Computed values

DFT (LDA) run on Y2Li2MgSn (P-6m2) finished: formation energy per atom = -0.30 eV atom⁻¹
PET-OMAD-S+D3(BJ) (machine-learned potential) run on Al4Se3S (P3m1) finished: mean atomic volume = 22.6 Å³/atom
MACE-MPA-0 (machine-learned potential) run on Nb3Co3Ge2Si (P-6) finished: mean atomic volume = 14.0 Å³/atom
hybrid DFT (HSE06) run on ordered Cd0.75Zn0.25Te0.5Se0.5 (Pm), ε_biax = -2.25% in the (001) plane finished: calculated direct band gap = 1.343 eV
WC run on YGa4BN6 (P3m1) finished: calculated direct band gap = 1.731 eV
TPSS run on RuVO4 (Cmmm), +1% biaxial strain in the (001) plane finished: near-Fermi-level density of states (DOS, window half-width ≈ 0.2 eV) = 0.524 states/eV per atom
DFT (r2SCAN) run on KZnFeF6 (Imma) finished: total magnetic moment per atom = 0.00 μB/atom
SCAN run on ordered Ga0.5Al0.5 (Pm-3m) finished: mean atomic volume = 16.8 Å³/atom
r2SCAN+D3(BJ) run on ZrSnS3Se (P3m1), (0001) in-plane biaxial strain of +1.5%, no out-of-plane cell relaxation finished: conduction-band effective mass = 0.62 m_e
DFT (r2SCAN) run on ordered Nb0.5Ta0.5Ga3 (C2/m) finished: calculated E_gap = 0.00 eV
DFT-PBEsol run on NiCu (Pmmn), +0.75% biaxial strain in the (001) plane finished: distance from Ni to its farthest first-shell neighbor = 2.545 Å, lattice strain Δd/d_0 of the (001) planes = -0.710 %
hybrid DFT (HSE06) run on Ga5AlP6 (P3m1) finished: calculated direct band gap = 2.325 eV
DFT (LDA) run on Al2B2N3Sb (Amm2), external pressure of 4 GPa finished: near-Fermi-level density of states (DOS, window half-width ≈ 0.2 eV) = 0.163 states/eV per atom
PBE+D3(BJ) run on ordered W0.5Mo0.5S0.25Se1.75 (Pm), ε_biax = +1.5% in the (001) plane finished: mean atomic volume = 19.9 Å³/atom
PBE+D3(BJ) run on ordered Cd0.25Hg0.75S0.75Se0.25 (Amm2) (remark: doubtful: it includes the strain energy of another functional's geometry) finished: formation energy per atom = -0.29 eV atom⁻¹
RPBE run on SrCu2O3 (Cmmm) finished: near-Fermi-level density of states (DOS, window half-width ≈ 0.2 eV) = 0.336 states/eV per atom